Simulation summary

| compound | system | functional | remark | core-level Hf 4f7/2 binding energy (from the vacuum level of the adsorbate-free surface, calibrated to one measured line) [eV] |
|---|---|---|---|---|
| hydroxylated monoclinic HfO2(001), with 7.6 bridging OH per nm² | surface Hf atom (bonded to 6 O, and to N of the adsorbate; 1.1 Å below the adsorbate-free surface's top heavy atom) beside intact adsorbed NH3, coverage 0.95 per nm² | PBEsol ΔSCF on r2SCAN+rVV10 geometries | its lab check passed, but had no case like this; its calibration, in a metal, may not carry over; less sure for a transition metal in a compound | 20.99 |